Calculated properties

Hf2ZrTiO8 (hafnium zirconium titanium oxide) (Pmm2, No. 25), substitutional N on the O site (site 6 of 8), 12.5% N | PBE (remark: doubtful) | maximum spin magnetic moment on a single atom: 0.500 μB
Ga2AlAs3 (gallium aluminum arsenide) (Cm, No. 8), neutral interstitial Li atom, under -1% of biaxial strain in the (001) plane, 30-atom cell | PBEsol | maximum atomic displacement in the host lattice: 0.062 angstrom
Cs2InAlBrCl5 (I4mm, No. 107) | PBEsol | average volume per atom: 30.5 Å³ per atom
Ta3Nb3C2N (P3, No. 143) | PET-MAD-S 1.6 (machine-learned potential) | average volume per atom: 13.7 Å³ per atom
Ti2VCN2 (P3m1, No. 156) | SevenNet-l3i5 (machine-learned potential) | G_Hill: 146.6 GPa | Young's modulus (Voigt–Reuss–Hill average): 379.3 GPa | C11: 485.1 GPa | C12: 196.8 GPa | C13: 228.7 GPa | C33: 475.4 GPa
Ni3PtGe2Si2 (Pm) | PET-OMat-S (machine-learned potential) | average volume per atom: 13.7 Å³ per atom
calcium subnitride (Ca2N) (R-3m, No. 166), (11-20) facet, 10.7 Å film | PBE | workfunction: 2.26 eV [experiment: Ca2N (R-3m): work function = 2.6 eV (plane perpendicular to the anionic electron layer)]
ordered In0.6Ga0.4As (I-4m2, No. 119), (100) facet, 8.5 Å film | LDA | calculated band gap: 0.71 eV